Simulation summary

Ca8Mg2Ir (C2/m) was studied in DFT-r2SCAN, where its mean atoms-in-molecules (AIM) basin volume for Ca equals 20.5 Å³, its mean atoms-in-molecules (AIM) basin volume for Mg equals 70.3 Å³ and its mean atoms-in-molecules (AIM) basin volume for Ir equals 65.5 Å³.